According to r²SCAN+rVV10, the band of the C-H stretch of CH bonded to two C and Ru (5 modes per cell) at the reacting site before the step O-Ru(C5H5)(CO)2* + H2O → O-Ru(OH)(CO)2* + CpH (earlier: RuCpEt(CO)2 binds at O-H and loses Et as C2H6) on α-cristobalite SiO2(101) surface with 4.9 single silanol groups per nm² (1.6 nm² supercell) (remark: such values missed their lab check in r2SCAN+rVV10) has a position of the band's lowest-lying mode in the harmonic approximation of 3217 1/cm and a max. harmonic freq. in the band of 3245 1/cm.